crystal, system, method, remark, ionization potential [eV]
HgI2, sheet, HSE06, -, 7.08
Bi1 Sb1 Se3, 2D sheet, HSE03, doubtful, 5.88
As, 2D sheet, PBE, -, 4.62
Mo1 Se1 Te1, 2D sheet, vdW-DF, doubtful, 4.79